At the ωB97X-D3(BJ) level, the gas-phase addition Mo((CH3)3CN)2(N(CH3)2)2 + SiH4 → Mo((CH3)3CNH)((CH3)3CN)(N(CH3)2)2(SiH3) shows a hydrogen–silicon distance across the broken bond in the product of 2.43 Å, a Mayer bond order (MBO) of the cleaved H–Si bond in the product of 0.00, a distance between the newly bonded Mo and Si atoms in the product of 2.51 Å, a Mayer bond order of the product's new molybdenum–silicon bond of 0.93, a distance between the newly bonded H and N atoms in the product of 1.01 Å and a Mayer bond order of the product's new hydrogen–nitrogen bond of 0.94.